First-principles data

When the (001) surface of TiAl8 (I4/mmm) (3.9 Å film) is calculated with GAM (remark: doubtful), the density of states within about 0.2 eV of the Fermi level is 0.601 states/eV per atom. When Al substituting for Ni in NbNi2Zn3 (P4/mmm) (1 in 8) is calculated with hybrid DFT (HSE06), the density of states within about 0.4 eV of the Fermi level is 0.386 states/eV per atom. When a GaAgCa2N(001) slab (P2_1/m) (22.1-Å-thick slab) is calculated with vdW-DF-C09, the calculated band gap is 0.00 eV. We ran DFT (LDA) on a neutral Ca vacancy (next to 3 Ca, 12 Ni and 1 Y) in Ca3YNi8 (Cm) (36-atom cell, from the pure elements) (remark: doubtful: it includes the strain energy of another functional's geometry) and found that its formation energy is 1.28 eV. When Sc incorporated on the Ca sublattice in AlZn7Ca2 (P-4m2) (1 of 8 replaced) is calculated with hybrid DFT (HSE06), the density of states within about 0.4 eV of the Fermi level is 0.369 states/eV per atom. When an Au5Hf(100) slab (C2/m) (17.6-Å-thick slab) is calculated with HSE12s (remark: doubtful: it includes the strain energy of another functional's geometry), the surface energy is 1.10 J/m2. We ran hybrid DFT (HSE06) on a (10-10) film of Fe2Ge (about 11 Å thick) and found that its density of states within about 0.2 eV of the Fermi level is 0.303 states/eV per atom, its spin polarisation near the Fermi level is -14.91 % and its largest spin moment on one atom is 3.108 μB. When Zn substituting for Si in Y5Si3 (P63/mcm) (1 in 12) is calculated with DFT (LDA), the density of states within about 0.4 eV of the Fermi level is 0.751 states/eV per atom. When Al2Ga4N2P3As (P1) is calculated with DFT (r2SCAN), the density is 4.258 g/cm³, the mean distance to the nearest neighbour is 2.128 Å, the lattice constant a is 6.287 Å, the lattice constant b is 6.298 Å, the lattice constant c is 6.323 Å and the mean distance from Ga to its nearest neighbour is 2.048 Å. When a neutral Li interstitial in NiAlS2 (I-42d) (32-atom cell) is calculated with hybrid DFT (HSE06), the net spin moment of the cell is 7 μB and the largest spin moment on one atom is 0.950 μB. When a Bi2ScS4Cl(010) slab (C2/m) (3.9-Å-thick slab) is calculated with DFT (r2SCAN), the electron affinity is 4.25 eV. When a neutral S monovacancy (site 2 of 6) in YNaP2S6 (P-1) (pure-element reservoirs, 40-atom supercell) is calculated with DFT (PBEsol), the formation energy is 1.02 eV. We ran DFT (r2SCAN) on an Al4CuAg2Ir(11-20) slab (P3m1) (8.4-Å-thick slab) (remark: doubtful: the cells may differ in a second way, such as a distortion that only some of them made, so their differences needn't come from the stated change) and found that its work function is 4.51 eV. When the (001) surface of Ta2WC3 (I4/mmm) (13.2 Å film) is calculated with MACE-MPA-0 (machine-learned potential), the surface energy is 1.86 J/m2. When a 2D sheet of HgPH3 (P2_1/m) (2 monolayers) is calculated with r2SCAN+rVV10, the cleavage energy is 0.30 J/m2. When the (010) surface of AcLaS4 (Cm) (12.9 Å film) is calculated with SCAN, the electron affinity is 2.64 eV.